Simulation summary

C dangling bond (backed by three Si, a C adatom over a second-layer C) near the interface of SiO2 on the polar faces of 4H-SiC (model 2), 0.5 Å into the amorphous SiO2 from interface 1, the Si face, (0001), of 4H-SiC against SiO2, total charge 0, reaction: C• + H2 → C-H + H / HISS (remark: one path at one site in one model; the released atom ends up bonded, not free; the same calculation in HSE06 missed its lab check) / energy of the initial state with respect to the neutral dangling bond plus free H2: 0.46 eV / energy of the transition state with respect to the neutral dangling bond plus free H2: 0.76 eV / final-state energy relative to the isolated neutral dangling bond and gas-phase H2: -2.51 eV